DFT results

Crystal & System & Theory & Mn IAO atomic charge [e] & Mean intrinsic atomic orbital charge per oxalate ligand [e] & IAO charge per coordinated H2O (avg.) [e] & Charge of the most positive hydrogen atom in the intrinsic atomic orbital basis [e] & Mn spin population \\
\hline
[Mn(C2O4)2(H2O)2]²⁻ in aqueous solution & distorted octahedral, sextet, ligand bound by 4 carboxyl O; ligand, in any protonation state: oxalate & ωB97M-V/SMD//B3LYP-D4 with no outer waters & 1.43 & -1.78 & 0.07 & 0.428 & 4.78 \\